Calculated properties

* a-SiO₂ (4.1 OH/nm²), etch step (*O)Si(OH)3 + H2O(g) → *OH + Si(OH)4(g) (H2O breaking the last Si-O back bond; once the site has reacted with 2 H2O), at the silicon atom originally bound to oxygen at 1.61, 1.61, 1.63 and 1.65 Å, with the 1.63 Å bond being cleaved, 1.45 nm² slab model: rev-vdW-DF2//r2SCAN+rVV10 (remark: r2SCAN+rVV10 missed its lab check on barriers; a better way to the gas may need less; one patch of a glass that a learned potential made; one site of one small amorphous model; the surface is metastable, as it has a lower form) overall energy barrier (largest increase from any state to a subsequent one, including desorption) 1.57 eV
* hydroxylated m-HfO₂(001) (7.6 bridging OH nm⁻²), reaction O-H* + Sn(NMe2)4 → O-Sn(NMe2)3* + HNMe2 (first ligand exchange), 1.06 nm² slab cell: rev-vdW-DF2//r2SCAN+rVV10 (remark: r2SCAN+rVV10 missed its lab check on barriers; a barrierless path may exist) overall energy barrier including desorption (largest rise from any state to a later one) 0.57 eV